amorphous In-Ga-Zn-O (In:Ga:Zn = 3:1:2), O atom (bonded to 1 In, 1 Ga and 1 Zn; 3.66 Å from the defect) at interstitial H (charge -1; as H on metal; nearest metals Zn at 1.6 Å, In at 2.1 Å, Zn at 2.6 Å, Zn at 2.7 Å and Zn at 3.1 Å); r²SCAN (remark: not checked against measurements; a learned potential made the glass; usually not the lowest form at this charge; without the cell's charged background, about 0.2 eV higher per unit of positive charge; with the core hole its sign may differ); initial-state O 1s core-level binding energy shift relative to the O average in the defect-free film -0.48 eV; initial-state O 1s core-level binding energy shift relative to the same atom in the defect-free structure -0.06 eV
isolated neutral Na–Rb atom pair, lowest electronic state found, spin-unrestricted; scalar-relativistic r2SCAN; net unpaired electron count at an internuclear distance of 1.8 Å 0.00; net unpaired electron count at an internuclear distance of 2 Å 0.00; net unpaired electron count at an internuclear distance of 2.2 Å 0.00; net unpaired electron count at an internuclear distance of 2.4 Å 0.00; net unpaired electron count at an internuclear distance of 2.6 Å 0.00; net unpaired electron count at an internuclear distance of 2.8 Å 0.00
wurtzite-type GaN with magnesium substituted on 12.5% and silicon on 12.5% of the cation sites, stress-free, one quasi-random Ga36Mg6Si6N48 cell; r2SCAN+rVV10 (remark: not checked against measurements); cell parameter a 3.168 Å; lattice parameter c 5.141 Å
LaRhSi3 in I4mm, r2SCAN structure; LAK; vF (Fermi-surface average) 6.44 ×10⁵ m/s
the gas-phase dissociation Mo(NtBu)2Br2 → Mo(NtBu)Br2 + NtBu; PBE0-D3(BJ)//ωB97X-D3(BJ) (remark: not checked against measurements; the double hybrid and the other functionals disagree); D_0 4.30 eV
dissociation of adsorbed CCHCHCCHC into adsorbed CCHCHC and CHC on Si-terminated C49 TiSi2(021) (lattice parameters a < c < b); rev-vdW-DF2 (remark: not checked against measurements); reaction energy with each species adsorbed separately 0.37 eV
gas-phase reaction SiHCl3 + HF → SiHFCl2 + HCl; ωB97M-V//PBE0-D3(BJ) (remark: not checked against measurements; the barrier from the reactants' complex may be much higher); one-step activation enthalpy at 298 K relative to the separated reactants 105.8 kJ mol⁻¹; activation Gibbs energy ΔG‡ at 298 K and 1 bar for a single step, with separated reactants as the zero of energy 145 kJ mol⁻¹; activation Gibbs energy ΔG‡ at 500 K and 1 bar for a single step, with separated reactants as the zero of energy 173 kJ mol⁻¹; activation Gibbs energy ΔG‡ at 700 K and 1 bar for a single step, with separated reactants as the zero of energy 202 kJ mol⁻¹
clean NiSi(010) surface (indexed in Pnma with b as the shortest axis), O atom (in C3H5O; bonded to C, and to Si of the surface; accepting an H bond from O) of reacted EtCOOH (split into C3H5O (on Ni and Si) and OH (on Si)), coverage 0.89 per nm²; r2SCAN ΔSCF on r2SCAN+rVV10 geometries (remark: its lab check passed, but had no case like this; the thin slab distorts; the surface is metastable, as it has a lower form; other products may be lower); binding energy of the O 1s photoemission line (zero at the Fermi level, calibrated using one measured line) 531.39 eV
diamond cubic silicon, O_Si center, charge -1, 1 unpaired electron, O relaxed off the site, like an interstitial beside a vacancy, no free-carrier scattering, 1e20 defects/cm³; PBEsol (partly with r2SCAN force constants) + T-matrix and Boltzmann transport (remark: the same calculation in r2SCAN missed its lab check on dopants that give free carriers; leaves out scattering by the defect's spin or reorientation; from a small supercell, whose images affect the defect strongly; rough, as an atom is too loosely held to be harmonic; sensitive to a small gap between the defect's levels); ⟨τph-def⁻¹⟩ at 1 THz (IFC perturbation only) 0.99 ns⁻¹; ⟨τph-def⁻¹⟩ at 1.5 THz (IFC perturbation only) 8.9 ns⁻¹; ⟨τph-def⁻¹⟩ at 2 THz (IFC perturbation only) 140 ns⁻¹; ⟨τph-def⁻¹⟩ at 3 THz (IFC perturbation only) 170 ns⁻¹; ⟨τph-def⁻¹⟩ at 4 THz (IFC perturbation only) 130 ns⁻¹; ⟨τph-def⁻¹⟩ at 6 THz (IFC perturbation only) 130 ns⁻¹
pristine tungsten (110) substrate, surface W atom (bonded to H and 10 W; level with the adsorbate-free surface's top heavy atom; one of 3 alike) beside reacted Ta(NMe2)5 (split into C8H24N4Ta (on W) and C2H6N (on W)), coverage 0.88 per nm²; PBEsol ΔSCF on r2SCAN+rVV10 geometries (remark: its lab check passed, but had no case like this; other products may be lower); binding energy of the W 4f7/2 photoemission line (zero at the Fermi level, calibrated using one measured line) 31.11 eV; W 4f7/2 chemical shift referenced to the substrate's own W 4f7/2 line -0.28 eV
pseudomorphic Mo/TiN(100) with a clean substrate surface, 2 monolayers; r2SCAN+rVV10; surface work function 4.08 eV; shortest distance between the first layer and substrate N atoms 2.11 Å; Bader atomic charge averaged over the first layer 0.08 e; layer-resolved Hirshfeld spin moment per atom of the top layer, absolute value 0.00 Bohr magnetons; surface-layer d-band centre with respect to the Fermi level 0.08 eV
α-cristobalite SiO2(101) with 4.9 single silanols per nm², band of the O-H stretch of hydrogen-bonded OH bonded to Si (one mode per cell) at the reacting site after the step Hf-O-H* + SiH3(NiPr2) → Hf-O-SiH3* + HNiPr2 (earlier: HfCl4 binds at O-H and loses Cl as HCl, then H2O replaces the grafted group's Cl with OH, releasing HCl (three times)), 1.6 nm² cell; GGA-PBEsol (remark: not checked against measurements; the product may have lower forms; rough, from few k-points); IR intensity per cell summed over both in-plane directions 1600 km/mol
cyclo[CCCHCHCHCH]* → CCHCHCHCHC* on Si-terminated Mo3Si(110); harmonic transition-state theory on rev-vdW-DF2 (remark: this method missed its lab check on barriers); log10 of the forward rate constant in s⁻¹ at 200 °C -1.4; log10 of the forward rate constant in s⁻¹ at 300 °C 1.2; log10 of the forward rate constant in s⁻¹ at 400 °C 3.1; decadic logarithm of the backward rate coefficient in s⁻¹ at 300 °C 4.5
amorphous InGaZnO4 with a low mass density of 5.24 g cm⁻³, O atom (of a hydroxyl; neighbours In at 2.20 Å (which has 6 O), In at 2.22 Å (6 O), In at 2.22 Å (6 O); H at 0.982 Å; 0.98 Å from the defect) at interstitial H (charge +1; as a hydroxyl; nearest metals Zn at 2.4 Å, Zn at 2.4 Å, In at 2.7 Å, In at 2.7 Å and In at 2.7 Å); LAK ΔSCF on r2SCAN geometries (remark: a learned potential made the glass; without the cell's charged background, about 0.2 eV higher per unit of positive charge); O 1s core-level binding energy shift relative to the O average in the defect-free film 1.52 eV
gaseous AlEtCl2⁻, doublet, anion of: dichloro(ethyl)aluminium; ωB97X-D3(BJ); center–ligand internuclear distance R(Al–C) 1.998 Å; center–ligand internuclear distance R(Al–Cl) 2.219 Å; angle C-Al-Cl 107 deg; bond angle ∠(Cl–Al–Cl) 107 deg
SiBr2Cl2(ads) on NbSi2(10-12) with Si termination; rev-vdW-DF2 (remark: this method missed its lab check); adsorbate binding energy (negative = attractive) -0.47 eV; E_form using HCl, SiH4, HBr and H2 gases as references -3.53 eV
Σ5 (310)[001] symmetric tilt coincidence-site-lattice boundary in CsCl-type IrAl with P occupying the Ir site, one solute atom per 0.85 nm²; r²SCAN (remark: not checked against measurements); change in ideal work of separation per segregant atom, Rice-Wang thermodynamic model, segregant at its most favourable site on either fracture surface (negative if embrittling) -1.80 eV; work of separation with solute minus that without, per area (solute at the most stable site of either fracture surface) -0.34 J m⁻²; free-surface segregation energy ΔE_seg^FS in IrAl, relative to the solute on a substitutional bulk site, for the most stable site on either fracture surface (negative = segregation favored) -4.11 eV
a stack of SiO2 on the polar faces of 4H-SiC, interface 2, the C face, (000-1), of 4H-SiC against SiO2; TASK (remark: one small model of the interface; the same calculation in HSE06 missed its lab check); valence band offset (VBM of 4H-SiC less that of amorphous SiO2) 2.10 eV; conduction band offset (CBM of amorphous SiO2 less that of 4H-SiC) 3.44 eV
S substituting for Al at the coincidence interface of NiAl(110) with Ru(0001), one solute atom per 0.93 nm², matched at 8:15 surface cells, rotated by 30°, Ru strained by -0.2% and -2.2%; RPBE (remark: not checked against measurements; an idealized interface, with no sites tried inside the Ru); energy change on moving the solute from a substitutional site in bulk NiAl to the most stable segregation site -0.73 eV
aqueous reaction H2O2 + H8Si4 (SMILES [SiH2]1[SiH2][SiH2][SiH2]1) → H2O + H8OSi4 (SMILES O1[SiH2][SiH2][SiH2][SiH2]1), undissociated molecules at 1 mol/L in pure water, no explicit solvent; DLPNO-CCSD(T)/CBS//B3LYP-D4 plus ωB97M-V/SMD solvation (remark: checked against only a few measurements); ΔG_rxn at 25 °C -527.1 kJ mol⁻¹
the reaction RhCl(PF3)* → RhCl* + PF3* on Rh(111) precovered with 6.0 N per nm², 1.01 nm² cell; harmonic transition-state theory on rev-vdW-DF2 (remark: this method missed its lab check on clean surfaces' barriers; the layer rearranges into a lower form than its reference; the layer has a lower arrangement that the search missed); log10 of the site-normalized backward rate constant in s⁻¹ at unit coverages, 300 °C 1.4
one added water molecule (whole or as two hydroxyls) in amorphous In-Ga-Zn oxide (In:Ga:Zn = 4:1:1), Fermi level at the conduction band minimum, against water vapour; DD-PBE0 (remark: a learned potential made the glass; not checked against measurements, and a related check on crystals missed; without dispersion); standard deviation over sites beside voids of the formation energy (charge 0, as two hydroxyls) 0.44 eV; standard deviation over sites beside voids of the formation energy (charge 0, as a whole molecule) 0.28 eV
TiN(111), with a full layer of O in the places of the next N, and H on one O in three, tetrakis(dimethylamido)hafnium adsorbed on a full inhibitor layer of trimethoxy(propyl)silane (bound by Si(nPr)(OMe)3 + H* → SiC5H13O2* + CH4O; 1.8 per nm²), less one molecule per cell,, 1.62 nm² cell; transition-state theory on r2SCAN+rVV10 (remark: not checked against measurements; with estimated vibrations); Arrhenius activation energy Ea,des for desorption of the intact molecule, T = 250 °C 0.91 eV; log10 of the desorption prefactor of the molecularly adsorbed species in s⁻¹ at 250 °C 19.1; log10 of the rate constant for non-dissociative desorption in s⁻¹ at 150 °C 8.2; log10 of the rate constant for non-dissociative desorption in s⁻¹ at 250 °C 10.3; log10 of the rate constant for non-dissociative desorption in s⁻¹ at 350 °C 11.7
amorphous In-Ga-Zn-O (In:Ga:Zn = 1:3:2), O atom (bonded to 1 In and 2 Ga; 2.75 Å from the defect) at an O vacancy (charge +2; the missing O was bonded to 1 In and 3 Ga; nearest metals Ga at 2.2 Å, In at 2.3 Å, Ga at 2.5 Å, Ga at 2.6 Å and Ga at 3.0 Å); r²SCAN (remark: such values missed their lab check; a learned potential made the glass); ¹⁷O QCC (C_Q) 5.03 MHz; electric field gradient asymmetry parameter 0.05